Within PBEsol, SnGe2O6 (C2/c, no. 15) is found to have a formation energy of -1.64 eV per atom.

Within LDA, a neutral Hf vacancy (next to 4 C and 2 N) in Hf4C3N (Pm-3m) (32-atom cell) is found to have a DOS near E_F (about ±0.4 eV) of 0.186 states/eV per atom.

Within LDA, MgZnO2 (Cm, no. 8) is found to have a volume of 11.5 Å3/atom.

Within SevenNet-l3i5 (machine-learned potential), O_N in Ti2CN (R-3m, no. 166) (1 out of 7) is found to have a ΔE_sub of -1.56 eV.

Within PBEsol, a (010) film of Ta2O5 (about 13 Å thick, with S for the outermost O) is found to have a DOS near E_F (about ±0.2 eV) of 0.286 states/eV per atom.

Al4AsPSb2 (Pm, no. 6) was studied in rSCAN (remark: doubtful: it includes the strain energy of another functional's geometry), where its formation energy equals -0.46 eV per atom.

Within HSE06, Zr_Lu (site 2 of 2) in Lu2NbVO8 (I-4, no. 82) (1 out of 4) is found to have a theoretical largest E_g near the Fermi energy of 2.188 eV, a theoretical energy gap between occupied and unoccupied states of 0.839 eV, a total magnetization of the cell of 1 μ_B and a maximum atom-resolved spin moment of 0.710 μ_B.

B2 HfRu (1 1 0) (Pm-3m, no. 221) (9.1 Å thick film) was studied in PBEsol, where its specific surface energy equals 2.56 J/m2.

A free-standing 2D crystal of 3R-MoSe2 (R3m, no. 160) (2L) was studied in r²SCAN+D3(BJ), where its directionally averaged hole effective mass (harmonic mean) equals 1.351 m0.

Sc2Sb2Se3Te3 (Pm, no. 6) was studied in PBE, where its electron effective mass equals 0.45 m0.

Within LDA, In3Ga3Se4Te2 (Cm, no. 8) (remark: doubtful: it includes the strain energy of another functional's geometry) is found to have a formation energy of -0.45 eV per atom.

The (010) surface of FeB4 (Pnnm) (5.3 Å film) was studied in PBEsol, where its DOS near E_F (about ±0.2 eV) equals 0.500 states/eV per atom.